Calculated properties

Within LDA+U, 3R-CuInO₂ (+0.5% uniaxial strain along [0001]) is found to have a calculated direct band gap of 1.157 eV.

Ba2YAg5S6 (space group C2/m) (+1% biaxial strain in the (010) plane, other dimensions held) was studied in r2SCAN meta-GGA, where its E_strain equals 1.951 meV atom⁻¹ and its mean biaxial stress (tension positive) equals 1.307 GPa.

Within LAK, GaAlAsSb (space group R3m) (-2% biaxial strain in the (0001) plane) (remark: doubtful: the gap is so narrow that the bands may be crossed or inverted) is found to have a calculated direct band gap of 0.098 eV.

Within HSE06 hybrid DFT, AgRhCuSi (space group F4̄3m) (on the lattice of IrRhCuSi) is found to have a calculated electronic band gap of 0.00 eV.

CaIrNiSi2 (space group I-4m2) was studied in vdW-DF2, where its lowest zone-center optical phonon frequency (negative if imaginary) equals 127.8 1/cm.

Within r²SCAN+SOC, NbRuCu (space group I4mm) is found to have a volume of 14.5 Å³/atom.

Within PBE0, SrCaO₄ (space group C2) (+3% biaxial strain in the (001) plane, other dimensions held) is found to have a calculated direct band gap of 6.149 eV.

Within DFT-LDA, Ga₅B₂As₄Sb₃ (space group R3m) is found to have a mean density of states in a window of roughly ±0.4 eV centred on EF of 0.076 states/eV per atom.

Ti2WCu (space group Fm-3m) was studied in r2SCAN meta-GGA, where its mean density of states in a window of roughly ±0.2 eV centred on EF equals 0.740 states/eV per atom, its ⟨vF⟩ equals 3.785 10⁵ m/s, its isotropically averaged Drude plasma energy equals 4.524 eV and its direction-averaged ρλ equals 9.706 10⁻¹⁶ Ω m².

Ga₃AlSb₄ (space group Cm) was studied in MACE-MPA-0 (machine-learned potential) (remark: without LO-TO splitting), where its top zone-centre optical mode equals 268 1/cm.

SrYCuS₃ (space group Cmcm) was studied in HSE06 hybrid DFT, where its calculated electronic band gap equals 2.28 eV.

Within GGA-PBEsol, Ca₂Y₂AgAuTe₆ (space group Amm2) (-1% biaxial strain in the (001) plane) is found to have a calculated direct band gap of 0.578 eV.